Computed values

clean GaAs(111)A-2×2, reaction Si2H6(g) → SiH3* + SiH3* (dissociative adsorption; SiH3 goes to the Ga atom and SiH3 to the As atom) at two bonded surface atoms (bare Ga and bare As), 1.66 nm² cell / r2SCAN+rVV10 / d(Si–Ga) at the TS (bond formed) 2.71 Å / d(Si–As) at the TS (bond formed) 2.42 Å / transition-state interatomic distance of the Si–Si bond broken in the reaction 2.84 Å / lower bound on the imaginary vibrational wavenumber of the transition state 140 cm^-1